Simulation summary

At the HSE06 level, oxygen vacancy with 2 incorporated hydrogen atoms near the interface of amorphous HfO2 on amorphous SiO2 (0.3 Å from interface 1 on the amorphous HfO2 side) (remark: one site in one model; a metastable level; the glass itself may hold the carrier; the passivant doesn't stay bonded at the defect; this method missed its lab check) shows a +3/+2 CTL referenced to the VBM of amorphous HfO2 of 0.40 eV.